{"formula": "interstitial hydrogen in amorphous indium gallium zinc oxide (In:Ga:Zn = 1:1:4)", "case": "156-atom sample no. 1", "xc": "r²SCAN", "remark": "a learned potential made the glass; not checked against measurements", "site-averaged energy over all O sites above the lowest-energy form found, q = +1 [eV]": 0.70, "root-mean-square deviation of the site energy from its mean over all O sites, q = +1 [eV]": 0.30}